HSE06-D3(BJ)//r2SCAN+rVV10 predicts that the etch step (*Ge)(*Si)SiCl2 + Cl(g) → (*Ge)SiCl3 + *Si• (Cl• breaking the Si-Si back bond; once the site has reacted with 1 Cl2) on Si0.5Ge0.5(100)-(2×1), with one Cl on each dimer atom (1.22 nm² cell) (remark: not checked against measurements; includes the strain of a crowded layer; one random arrangement of the alloy; without the halogen atom's spin-orbit coupling) has a pre-reaction adsorption energy, negative for a bound state of -0.27 eV.

HSE06-D3(BJ)//r2SCAN+rVV10 predicts that the ligand transfer F* + HI → I* + HF, which hands I to a top Al atom (originally bonded to 6 F) on α-AlF3(01-12) at the hexacoordinated surface site (1.92 nm² cell) (remark: not checked against measurements) has a pre-reaction adsorption energy, negative for a bound state of -0.82 eV, a reaction energy ΔE = E(separated products) − E(separated reactants) of 0.31 eV, an energy change from the separated reactants to the products as adsorbed, desorption not included of -1.08 eV and an energy of the desorbed gaseous product relative to its adsorbed state of 1.39 eV.